Calculated properties

| Formula | Case | Functional | Remark | Result |
|---|---|---|---|---|
| in-plane P diffusion in the Σ5 (310)/[001] symmetric tilt GB of BCC Mo | - | r²SCAN | this method missed its lab check | activation enthalpy of diffusion in the [001] direction, including any defect formation enthalpy 1.83 eV; activation enthalpy of diffusion in the [1-30] direction, including any defect formation enthalpy 1.83 eV; activation energy in the easiest direction minus the bulk value -2.21 eV; activation energy of the triple product sδD_gb minus that of bulk diffusion (easiest direction) -3.82 eV |
| polar Pca2₁ phase of HfO2 with 12.5 cat.% Y and compensating vacancies on 3.12% of O sites | clamped to the polar phase's (001) plane at +2% biaxial strain, in its own lowest orientation, one quasi-random Hf28Y4O62 cell | r²SCAN | not checked against measurements | min(apc, bpc, cpc) 5.018 Å; intermediate-length cell edge in the pseudocubic setting 5.170 Å; longest pseudocubic axis 5.367 Å |